DFT results

HSE06 hybrid DFT predicts that MgBa$_2$Te$_2$I$_2$ (I4/mmm, No. 139) has a calculated minimum direct band gap of 2.153 eV.

r2SCAN meta-GGA gives CdInGaSe2Te2 (C2) (+1.2% uniaxial strain along [001]) (remark: without LO-TO splitting) a maximum zone-center phonon frequency (no LO-TO splitting) of 237 1/cm.

DD-RSH-CAM predicts that Rb2Sc2F4Br3Cl (I4mm) (-4.5% biaxial strain in the (001) plane) has a calculated band gap of 7.6 eV.

mBJ predicts that Al$_2$La$_2$SeS$_3$ (Pm, No. 6) (remark: doubtful) has a hole effective mass (harmonic mean over directions) of 1.064 m_0.

r2SCAN+SOC gives hexagonal Ga2S3 (P61) (-1% biaxial strain in the (0001) plane) a calculated minimum direct band gap of 2.320 eV. In experiments on unstrained Ga2S3 (Cc), the band gap is 3.2 eV.

WC gives InK$_4$IBr$_4$ (I4/m, No. 87) a calculated band gap of 2.7 eV.

DFT-LDA gives NbRh (P4/mmm) (+3.6% shear strain between [100] and [001]) a calculated band gap of 0.0 eV. Experimentally, unstrained NbRh (L1_0, P4/mmm) has a band gap of 0 eV (a metal, no gap).

GGA-PBEsol gives BeK$_2$Rb$_2$P$_2$ (R3m, No. 160) an electron band mass of 0.29 m_0.